Computed values

diamond-cubic germanium [No. 227], vacancy (V_{Ge}), at the measured lattice, charge -3, spin 1/2, about C1 symmetry, nucleus: Ge with 4 Ge at 2.46 to 2.51 Å, 5.68 Å from the atom with the most spin / HSE06 (remark: probably depends on the cell's size; sensitive to the k-mesh) / net spin within the atom's Voronoi cell 0.017 electrons / PAW-sphere s spin population of the atom 0.002 electrons / p-orbital spin population in the atom's PAW sphere 0.010 electrons
low quartz (silica), Zn substitutional on Si (Zn_{Si}), charge -1, spin 1/2, about C2 symmetry, nucleus: O with 1 Si at 1.59 Å and 1 Zn at 1.86 Å, with the most spin, mean of 4 alike / r2SCAN on HSE06 geometries / net spin within the atom's Voronoi cell 0.188 electrons
4H-silicon carbide, Ni interstitial (Niᵢ), 4H polytype, charge +1, spin 1/2, about Cs symmetry, nucleus: Si with 4 C at 1.85 to 2.00 Å and 1 Ni at 2.26 Å, 2.26 Å from the atom with the most spin / DD-PBE0 on HSE06 geometries / net spin within the atom's Voronoi cell 0.019 electrons
diamond cubic Si [Fd-3m], Au on Si's site, charge 0, spin 1/2, about C1 symmetry, nucleus: Si with 4 Si at 2.35 to 2.36 Å, 7.79 Å from the atom with the most spin / PBEsol on HSE06 geometries (remark: not the lowest state that a search found; the ground state is unsure) / net spin within the atom's Voronoi cell 0.029 electrons
monoclinic hafnium oxide [No. 14], N-H pair (N_{O}–Hᵢ), charge +1, spin 1/2, on the O site with 3 Hf at a mean 2.08 Å, about C1 symmetry, nucleus: Hf with 6 O at 2.03 to 2.21 Å and 1 N at 2.50 Å, 2.5 Å from the atom with the most spin / PBEsol on HSE06 geometries (remark: this charge is never the stable one) / net spin within the atom's Voronoi cell 0.022 electrons
rutile TiO2 [P42/mnm], interstitial H next to interstitial H, charge 0, spin 1, about C1 symmetry, nucleus: Ti with 6 O at 1.98 to 2.04 Å, with the most spin / DD-PBE0 on HSE06 geometries / net spin within the atom's Voronoi cell 0.607 electrons
zinc-blende SiGe [F-43m], interstitial H, an ordered alloy, charge 0, spin 1/2, about C3v symmetry, nucleus: Si with 4 Ge at 2.40 to 2.41 Å, 6.11 Å from the atom with the most spin, mean of 3 alike / DD-PBE0 on HSE06 geometries (remark: this charge is never the stable one; probably depends on the cell's size; sensitive to the k-mesh) / net spin within the atom's Voronoi cell 0.009 electrons
rutile SnO2 [P42/mnm], Si on Sn's site, charge +1, spin 1/2, about C2v symmetry, nucleus: Si with 5 O at 1.74 to 1.82 Å, part of the defect, 2.13 Å from the atom with the most spin / HSE06 / net spin within the atom's Voronoi cell -0.009 electrons / PAW-sphere s spin population of the atom -0.001 electrons / p-orbital spin population in the atom's PAW sphere -0.003 electrons / atomic d spin population ρ_d (PAW sphere) -0.002 electrons